Computed values

Q: What does r2SCAN+rVV10 give for the reaction [C4H7O2]* + Ru(EtCp)2 → EtCp* + [C4H7O2]Ru(EtCp)* (Ru(EtCp)2 = bis(ethylcyclopentadienyl)ruthenium) at a full inhibitor layer of butanoic acid (bound by nPrCOOH → C4H7O2* + ½ H2; 5.6 per nm²) on bare TiN(100) (1.78 nm² cell) (remark: not checked against measurements; from a constrained structure, not a true saddle)?
A: The apparent barrier (transition state vs. separated reactants) is 7.34 eV and the barrier height measured from the adsorbed state is 7.96 eV.

Q: What does transition-state theory on rev-vdW-DF2//r2SCAN+rVV10 give for the reaction C7H18NSi* → CH2* + C6H16NSi* at a full inhibitor layer of (diethylamino)trimethylsilane (bound by SiMe3(NEt2) → SiC7H18N* + ½ H2; 2.0 per nm²) on clean W(110) (cell footprint 1.48 nm²) (remark: r2SCAN+rVV10 missed its lab check on layers' densities and losses; faster ways of decomposing weren't searched; the product can fall back, so it assumes a further step that takes 1 s; the products may lie far above their lowest places; with estimated vibrations)?
A: The log₁₀ of the net reaction rate per surface site (s⁻¹) at 150 °C, side reactions ignored is 5.7, the log₁₀ of the net reaction rate per surface site (s⁻¹) at 250 °C, side reactions ignored is 4.5, the log₁₀ of the net reaction rate per surface site (s⁻¹) at 350 °C, side reactions ignored is 3.6 and the log₁₀ of the net reaction rate per surface site (s⁻¹) at 450 °C, side reactions ignored is 3.0.

Q: What does HSE06-D3(BJ)//r2SCAN+rVV10 give for the reaction N-H* + HfCp(NMe2)3 → N-Hf(C5H5)(NMe2)2* + HNMe2 (HfCp(NMe2)3 = (cyclopentadienyl)tris(dimethylamido)hafnium) on dimerized Si(100)-(2×1) slab bearing one NH₂ per dimer along one side of the row and one H per dimer along the other (cell footprint 1.18 nm²) (remark: r2SCAN+rVV10 missed its lab check on barriers)?
A: The barrier height measured from the adsorbed state is 0.56 eV and the apparent barrier (transition state vs. separated reactants) is -0.26 eV.

Q: What does transition-state theory on optB88-vdW//r2SCAN+rVV10 give for dicobalt hexacarbonyl tert-butylacetylene adsorbed on a full inhibitor layer of (dimethylamino)trimethylsilane (bound by SiMe3(NMe2) → SiC5H14N* + ½ H2; 1.9 per nm²) on clean Ru(0001) (surface cell area 1.57 nm², p = 10 Pa) (remark: not checked against measurements; it binds more strongly between the inhibitors; with estimated vibrations)?
A: The log10 of the equilibrium fractional coverage by the intact molecule at 250 °C, ignoring reactions is -8.0.

Q: What does optB88-vdW//r2SCAN+rVV10 give for (2,4-dimethylpentadienyl)(ethylcyclopentadienyl)ruthenium adsorbed on a full inhibitor layer of aniline (bound by aniline → C6H6N* + ½ H2; 5.4 per nm²) on clean Cu(111) (cell footprint 1.48 nm²) (remark: not checked against measurements)?
A: The molecular adsorption energy, E(surface + molecule) − E(surface) − E(molecule) is -0.66 eV.

Task: estimate the r2SCAN+rVV10 result for the reaction O-[C3H9Si]* + MoO2Cl2 → O-MoOCl2(O[C3H9Si])* at a full inhibitor layer of (dimethylamino)trimethylsilane (bound by SiMe3(NMe2) + H* → SiC3H9* + C2H7N; 2.8 per nm²), less one molecule per cell, on hydroxyl-covered wurtzite ZnO(0001) (bridging OH coverage 5.6 nm⁻²) (cell footprint 1.44 nm²) (remark: not checked against measurements; other bonds change too; the polar slab has an unscreened field).
Answer: ΔE, separated reactants → adsorbed products -1.82 eV

Q: What does HSE06-D3(BJ)//r2SCAN+rVV10 give for the reaction MoOF3* + H2 → MoHF3(OH)* on AlN(0001) (3 NH₂ + 1 NH₃ on every four surface Al atoms) with the surface product of N-H* + MoOF₄ → N-MoOF₃* + HF (cell footprint 1.00 nm²) (remark: not checked against measurements; the polar slab has an unscreened field; the precursor's own reaction is doubtful; the reference surface relaxed to a lower form)?
A: The apparent barrier (transition state vs. separated reactants) is 1.84 eV and the ΔE, separated reactants → adsorbed products is 0.66 eV.

Q: What does transition-state theory on HSE06-D3(BJ)//r2SCAN+rVV10 give for the reaction Mo(NtBu)2(NMe2)* + H2 → MoH(NtBu)2* + HNMe2 on amorphous WO3 with 4.1 OH per nm² (a model of tungsten's native oxide), carrying the product of O-H* + Mo(NtBu)2(NMe2)2 → O-Mo(NtBu)2(NMe2)* + HNMe2 (1.46 nm² cell, gas at 10 Pa) (remark: not checked against measurements; one patch of a glass that a learned potential made; the precursor's own reaction is doubtful)?
A: The E_a(from adsorbed state, 250 °C) in the Arrhenius rate law is 1.22 eV, the common logarithm of the forward reaction rate coefficient (per second, from the adsorbed state) at 250 °C is -0.8, the log10(k_rev/s⁻¹) at 250 °C is 0.5, the Arrhenius-form activation energy for release of the gaseous product from the surface at 250 °C is 0.74 eV, the log10 of the first-order rate constant for desorption of the gaseous product in s⁻¹ at 250 °C is 10.4 and the log10 of the reaction probability at 250 °C is -14.2.

Q: What does rev-vdW-DF2//r2SCAN+rVV10 give for the reaction Ru(EtCp)2 → C14H17Ru* + H* (by C-H scission; Ru(EtCp)2 = bis(ethylcyclopentadienyl)ruthenium) on NiSi(010) (bare, space group Pnma, shortest axis b) (cell footprint 1.13 nm²) (remark: r2SCAN+rVV10 missed its lab check on barriers; a higher saddle may lie on the way; crowded by its periodic images; the slab has a lower form)?
A: The apparent barrier (transition state vs. separated reactants) is -1.03 eV.

Q: What does transition-state theory on optB88-vdW//r2SCAN+rVV10 give for the reaction C5H9O* + H2 → C5H10O + H* at a full inhibitor layer of pivalic acid (bound by tBuCOOH → C5H9O* + O* + ½ H2; 2.6 per nm²) on clean Mo(110) (surface cell area 1.54 nm², p = 10 Pa) (remark: r2SCAN+rVV10 missed its lab check on layers' densities and losses)?
A: The Arrhenius-form activation energy for release of the gaseous product from the surface at 250 °C is 2.19 eV and the log10 of the first-order rate constant for desorption of the gaseous product in s⁻¹ at 250 °C is -2.0.

Q: What does rev-vdW-DF2//r2SCAN+rVV10 give for tricarbonyl(trimethylenemethane)ruthenium adsorbed on a full inhibitor layer of ethanol (bound by EtOH + OH* → C2H5O* + H2O; 4.5 per nm²) on hydroxylated monoclinic ZrO₂(1̄11) with 4.5 bridging OH nm⁻² (cell footprint 1.33 nm²) (remark: not checked against measurements)?
A: The molecular adsorption energy, E(surface + molecule) − E(surface) − E(molecule) is -0.38 eV.

Q: What does transition-state theory on optB88-vdW//r2SCAN+rVV10 give for Co(CO)3(NO) adsorbed on a full inhibitor layer of (dimethylamino)trimethylsilane (bound by SiMe3(NMe2) + H* → SiC3H9* + C2H7N; 2.8 per nm²), less one molecule per cell, on amorphous SiO2 with 4.1 OH per nm² (1.45 nm² cell, gas at 10 Pa) (remark: not checked against measurements; one patch of a glass that a learned potential made; the slab has a lower form; with estimated vibrations)?
A: The log10 of the equilibrium fractional coverage by the intact molecule at 250 °C, ignoring reactions is -6.6.

Task: estimate the rev-vdW-DF2//r2SCAN+rVV10 result for ethanol adsorbed on pristine cubic TaN(100), distorted (cell footprint 1.54 nm²) (remark: not checked against measurements; a structure isn't fully relaxed; its electronic state is in doubt; the ideal slab's distortion is peculiar to this cell).
Answer: molecular adsorption energy, E(surface + molecule) − E(surface) − E(molecule) -1.09 eV

Task: estimate the r2SCAN+rVV10 result for H2 adsorbed on amorphous MoO3 with 4.1 OH per nm² (a model of molybdenum's native oxide), carrying the product of O-H* + Ru(EtCp)(NC4H4) → O-Ru(EtCp)* + pyrrole (cell footprint 1.46 nm²) (remark: one patch of a glass that a learned potential made; the precursor's own reaction is doubtful).
Answer: shortest adsorbate–surface H–O distance (H of the adsorbate, O of the surface) 2.88 angstrom and net Bader charge of the adsorbed molecule 0.01 e

Task: estimate the transition-state theory on rev-vdW-DF2//r2SCAN+rVV10 result for the reaction C2H5* + H2O → C2H6O + H* at a full inhibitor layer of iodoethane (bound by EtI → C2H5* + I*; 1.7 per nm²) on a-HfO₂ slab with 6.7 surface OH per nm² (surface cell area 1.19 nm², p = 10 Pa) (remark: r2SCAN+rVV10 missed its lab check on layers' densities and losses; one patch of a glass that a learned potential made).
Answer: E_a(from adsorbed state, 250 °C) in the Arrhenius rate law 1.76 eV, common logarithm of the forward reaction rate coefficient (per second, from the adsorbed state) at 250 °C -4.5, log10(k_rev/s⁻¹) at 250 °C -4.1 and log10 of the reaction probability at 250 °C -15.1

Task: estimate the optB88-vdW//r2SCAN+rVV10 result for the reaction PH2(tBu) → PH2* + tBu* (opening one of the surface's Si-Ge bonds; PH2(tBu) = (tert-butyl)phosphine) on Si₀.₅Ge₀.₅(100)-(2×1) slab with one H adsorbed on each atom of the surface dimers (cell footprint 1.22 nm²) (remark: not checked against measurements; one random arrangement of the alloy).
Answer: reaction energy from the separated reactants to the adsorbed products, with the surface annealed -0.33 eV

Task: estimate the transition-state theory on ωB97M-V//r2SCAN+rVV10 result for the reaction Ru(tmm)(CO)3 → RuC7H6O3* (in which the surface's O-H bond parts; Ru(tmm)(CO)3 = tricarbonyl(trimethylenemethane)ruthenium) at a full inhibitor layer of butanethiol (bound by BuSH + OH* → C4H9S* + H2O; 5.8 per nm²), less one molecule per cell, on hydroxylated hexagonal La2O3(0001), with 10.0 OH per nm² (1.20 nm² cell, gas at 10 Pa) (remark: not checked against measurements; a higher saddle may lie on the way; an unconfirmed saddle; other bonds change too; the slab has a lower form; the surface has many forms, and lower ones may exist; with estimated vibrations).
Answer: log10(k_rev/s⁻¹) at 250 °C 12.1

Q: What does r2SCAN+rVV10 give for tetrakis(dimethylamido)hafnium adsorbed on a full inhibitor layer of (dimethylamino)trimethylsilane (bound by SiMe3(NMe2) → SiC5H14N* + ½ H2; 1.9 per nm²), less one molecule per cell, on bare Ir(111) (1.59 nm² cell) (remark: not checked against measurements)?
A: The molecular adsorption energy, E(surface + molecule) − E(surface) − E(molecule) is -3.06 eV.

Q: What does transition-state theory on r2SCAN+rVV10 give for the reaction [C4H9S]* + Ru(EtCp)2 → EtCp* + [C4H9S]Ru(EtCp) (Ru(EtCp)2 = bis(ethylcyclopentadienyl)ruthenium) at a full inhibitor layer of butanethiol (bound by BuSH → C4H9S* + H*; 2.5 per nm²) on bare TiC(100) (1.21 nm² cell, gas at 10 Pa) (remark: not checked against measurements; from a constrained structure, not a true saddle; the separated products may be too high; with estimated vibrations)?
A: The log₁₀ of the net reaction rate per surface site (s⁻¹) at 150 °C, side reactions ignored is -30.1, the log₁₀ of the net reaction rate per surface site (s⁻¹) at 250 °C, side reactions ignored is -24.6 and the log₁₀ of the net reaction rate per surface site (s⁻¹) at 350 °C, side reactions ignored is -20.8.

Q: What does transition-state theory on optB88-vdW//r2SCAN+rVV10 give for the reaction C4H9S* → C4H8 + SH* at a full inhibitor layer of butanethiol (bound by BuSH + OH* → C4H9S* + H2O; 5.7 per nm²) on wz-CoO(0001) with 5.7 bridging OH nm⁻², as a model of the native oxide on cobalt (cell footprint 1.40 nm²) (remark: r2SCAN+rVV10 missed its lab check on layers' densities and losses; a lower path may exist; a structure isn't fully relaxed; this method nearly closes the oxide's gap)?
A: The forward activation energy from the Arrhenius equation at 250 °C is 1.79 eV, the log10(k_f/s⁻¹) at 250 °C is -3.5 and the log10(k_rev/s⁻¹) at 250 °C is 2.4.

Task: estimate the transition-state theory on HSE06-D3(BJ)//r2SCAN+rVV10 result for the reaction O-H* + AlMe2(OiPr) → O-AlMe(OiPr)* + CH4 (AlMe2(OiPr) = isopropoxodimethylaluminium) at a full inhibitor layer of (dimethylamino)trimethylsilane (bound by SiMe3(NMe2) + H* → SiC3H9* + C2H7N; 2.7 per nm²) on amorphous Al2O3 with 7.2 OH per nm² (1.11 nm² cell, gas at 10 Pa) (remark: not checked against measurements; one patch of a glass that a learned potential made; the slab has a lower form; with estimated vibrations).
Answer: common logarithm of the forward reaction rate coefficient (per second, from the adsorbed state) at 250 °C -1.4

Q: What does transition-state theory on optB88-vdW//r2SCAN+rVV10 give for H2 adsorbed on disordered RuO2 layer on Ru(0001), with 3.8 OH per nm² (a model of ruthenium's native oxide), carrying the product of O-H* + RuO4 → O-RuO3(OH)* (surface cell area 1.57 nm², p = 10 Pa) (remark: not checked against measurements; its electronic state is in doubt; one patch of a glass that a learned potential made; the reference surface relaxed to a lower form)?
A: The log10 of the equilibrium fractional coverage by the intact molecule at 250 °C, ignoring reactions is -10.9.

Q: What does r2SCAN+rVV10 give for the reaction O-H* + MoF6 → O-MoF5* + HF on hydroxylated rutile-type SnO₂(110) with 4.7 μ1-OH and 4.7 μ2-OH per nm² (cell footprint 1.29 nm²) (remark: other bonds change too; sensitive to the slab's thickness)?
A: The H–F separation at the saddle point for the bond that forms is 1.01 angstrom, the Mo–O separation at the saddle point for the bond that forms is 1.75 angstrom, the d_TS(O–H) of the bond cleaved in the reaction is 1.43 angstrom, the d_TS(Mo–F) of the bond cleaved in the reaction is 2.82 angstrom, the TS imaginary frequency (lower bound) is 41 cm-1 and the zero-point energy correction to the transition-state energy relative to the separated reactants is -0.01 eV.

Q: What does r2SCAN+rVV10 give for tetrakis(dimethylamido)hafnium adsorbed on β-Si₃N₄(0001) slab with surface densities of 6.0 nm⁻² for Cl and 6.0 nm⁻² for NH (cell footprint 1.50 nm²)?
A: The adsorption-induced change in cell dipole moment, positive with the positive end outward is 0.06 e Å, the zero-point vibrational energy correction to E_ads is 0.03 eV and the entropy of adsorption in the harmonic approximation at 250 °C and 1 bar is -215 J/(mol K).

Q: What does HSE06-D3(BJ)//r2SCAN+rVV10 give for the reaction O-[C6H11]* + HfCl4 → O-HfCl3* + [C6H11]Cl at a full inhibitor layer of 3-hexyne (bound by hexyne + H* → C6H11*; 2.8 per nm²) on OH-covered Cu₂O(100) (5.6 bridging OH per nm²), a model for native Cu oxide (cell footprint 1.43 nm²) (remark: not checked against measurements; a higher saddle may lie on the way; an unconfirmed saddle)?
A: The apparent barrier (transition state vs. separated reactants) is 2.14 eV and the barrier height measured from the adsorbed state is 3.53 eV.

Task: estimate the transition-state theory on rev-vdW-DF2//r2SCAN+rVV10 result for the reaction Ru(PhEt)(Et-chd) → C16H21Ru* + H* (by C-H scission, with further changes of bonds; Ru(PhEt)(Et-chd) = (1-ethyl-1,4-cyclohexadiene)(ethylbenzene)ruthenium) on clean C54-TiSi₂(001) surface (surface cell area 1.57 nm², p = 10 Pa) (remark: this method missed its lab check on sticking probabilities; a lower path may exist; crowded by its periodic images; other bonds change too; the adsorbed molecule has a nearly broken bond; the slab has a lower form).
Answer: E_a(from adsorbed state, 250 °C) in the Arrhenius rate law 0.52 eV and common logarithm of the forward reaction rate coefficient (per second, from the adsorbed state) at 250 °C 7.0

Q: What does transition-state theory on optB88-vdW//r2SCAN+rVV10 give for (2,4-dimethylpentadienyl)(ethylcyclopentadienyl)ruthenium adsorbed on clean Pt(111) (surface cell area 1.07 nm², p = 10 Pa) (remark: not checked against measurements; its electronic state is in doubt; the adsorbed molecule has a nearly broken bond)?
A: The log10 of the equilibrium fractional coverage by the intact molecule at 250 °C, ignoring reactions is 0.0.